First-principles data

β-Ga2O3 in C2/m, carbon replacing oxygen paired with carbon replacing oxygen (C_{O}–C_{O}), global-minimum configuration found for each charge state
functional: DD-r2SCAN
remark: not checked against measurements
relaxation volume (charge +1, Fermi level at the valence band top): 6.8 Å³
relaxation volume (charge +1, Fermi level at the conduction band bottom): 14.0 Å³